[DFT-r2SCAN] orthorhombic magnesium metasilicate perovskite: mean Bader basin volume (Mg) = 4.5 Å³, mean Bader basin volume (Si) = 2.5 Å³, mean Bader basin volume (O) = 11.2 Å³
[DFT-r2SCAN] Cu2Zr3 [P4/mmm, #123]: interband ε2 (0.5 eV) = 87, interband ε2 (0.75 eV) = 65, interband ε2 (1 eV) = 38, interband ε2 (1.25 eV) = 31, interband ε2 (1.5 eV) = 25, interband ε2 (2 eV) = 17
[DFT-r2SCAN] AsNb3Se3 [P6_3/m, #176]: wavelength (dip in reflectance) = 390 nm, reflectance (dip in reflectance) = 31 %
[DFT-r2SCAN] Ba5In4Sr [P4/mmm, #123]: mean Bader basin volume (Ba) = 34.2 Å³, mean Bader basin volume (Sr) = 66.5 Å³, mean Bader basin volume (In) = 48.8 Å³
[DFT-r2SCAN] CuPd4Pt4 [I4/mmm, #139]: unscreened plasma energy of free electrons = 5.56 eV, least unscreened plasma energy over polarisations = 5.50 eV, plasmonic quality −ε1/ε2 at 633 nm = 0.86, sunlight absorbed by an opaque piece = 24 %, daylight through a 10 nm film = 20 %, width of hyperbolic range = 0.00 eV
[r²SCAN+rVV10] Cl2GdMn2Y [P3m1, #156]: formation energy = -1.21 eV per atom
[r²SCAN shifted to the HSE06 gap] Li3NdY2Se6 [C2/m]: refractive index at 589 nm (perpendicular to the ab plane) = 2.55, refractive index at 589 nm (along a) = 2.68, refractive index at 589 nm (along b) = 2.68
[DFT-r2SCAN] Al5MnSc [P4/mmm, #123]: states at the Fermi level = 0.41 per eV per atom
[DFT-r2SCAN] Al3HfIr2PdZr2 [Amm2, #38]: volume = 17.3 Å³ per atom
[DFT-r2SCAN] BaCr10S16 [P-1, #2]: elastic constant (C24) = -3.5 GPa, elastic constant (C25) = 0.1 GPa, elastic constant (C26) = 0.2 GPa, elastic constant (C34) = -12.7 GPa, elastic constant (C35) = 0.0 GPa, elastic constant (C36) = 0.0 GPa
[DFT-r2SCAN] Ga3GeIr4Sr2 [P-4m2, #115], iridium-193 Mössbauer spectra: mean isomer shift against Ir metal = 0.43 mm/s
[r²SCAN+U+rVV10] CoI6Ti [C2/m, #12]: formation energy = -0.55 eV per atom
[DFT-r2SCAN] Ag2Au3Mg2 [C2/m, #12]: nearest neighbours (Mg–Au) = 2.82 Å, nearest neighbours (Mg–Ag) = 2.83 Å
[DFT-r2SCAN] YCoAl2 [Cmcm]: elastic constant (C11) = 175 GPa, elastic constant (C12) = 64.7 GPa, elastic constant (C13) = 85.4 GPa, elastic constant (C22) = 117 GPa, elastic constant (C23) = 62.0 GPa, elastic constant (C33) = 167 GPa
[r²SCAN+U] Cs4Np3O10 [I4/mmm, #139]: electrons per atom (filled shells, Cs 5p) = 5.9, band centre from the valence band top (filled shells, Cs 5p) = -8.13 eV, electrons per atom (filled shells, Np 6d) = 1.6, band centre from the valence band top (filled shells, Np 6d) = -4.36 eV, electrons per atom (filled shells, Np 5f) = 3.7, band centre from the valence band top (filled shells, Np 5f) = -2.37 eV
[r²SCAN+rVV10] KNa2RbSe2 [P4mm, #99]: nearest neighbours (Na–Se) = 2.90 Å, nearest neighbours (K–Se) = 3.36 Å, nearest neighbours (Rb–Se) = 3.37 Å
[r²SCAN+rVV10] BaLaS6Sb2 [P2_1/c, #14]: energy above hull = 0.0 meV/atom, cohesive energy = 4.42 eV/atom, density = 4.62 g/cm³, formation energy with spin-orbit coupling = -1.365 eV/atom
[r²SCAN+rVV10] Cl15MnTh6 [Im-3m, #229]: magnetic moment = 0.00 μB per atom
[DFT-r2SCAN] Ca2N4NpSr [Imma, #74]: electron density of states mass = 9.0 m_e, effective density of conduction states at 300 K = 6.8e+20 per cm³, distance to the next conduction band of its spin = 0.00 eV, hole mass = 0.96 m_e, hole density of states mass = 0.93 m_e, effective density of valence states at 300 K = 2.3e+19 per cm³
[r²SCAN+rVV10] C16H9NO2S [P-1, #2]: electron effective mass = 2.30 electron masses
[DFT-r2SCAN] AcBi2O6Rb3 [P-3m1, #164]: field gradient Vzz (O) = 7.65 ×10²¹ V/m², field gradient's asymmetry (O) = 0.16, quadrupole coupling size (O) = 4.73 MHz, highest NQR line (O) = 1.41 MHz
[r²SCAN+rVV10] AlCl6In2Na [P-3m1, #164]: energy above hull = 38 meV/atom, cohesive energy = 3.36 eV/atom, density = 3.03 g/cm³
[DFT-r2SCAN] MgRh2Zr [P4/mmm, #123]: mean interband ε2 from 800 to 2500 nm = 41
[DFT-HSE06] O20ScZr9 [P1, #1]: sizes of the largest moments within atomic spheres (O) = 0.25 μB